First-principles data

Calculations on MgHg2Zn3Te6 [Pmm2, #25] with PET-OMat-S (machine-learned potential) (remark: without LO-TO splitting) yield a top optical phonon of 272 cm-1.

Calculations on YAgO2 [P63/mmc] with HSE yield an elastic constant C33 of 261.0 GPa, an elastic constant C44 of 11.16 GPa and a Poisson's ratio (Hill average) of 0.366.

Calculations on Mn4Fe2GaGe [Pmmm] with GGA-PBEsol yield a lowest optical phonon at the zone centre (negative if imaginary) of 125.6 cm⁻¹.

Calculations on Pt2Pd3Si4 [P3m1, #156] (P = 5 GPa) with r2SCAN+D3(BJ)-ATM+SOC yield a density of states within about 0.2 eV of the Fermi level of 0.356 states/eV per atom.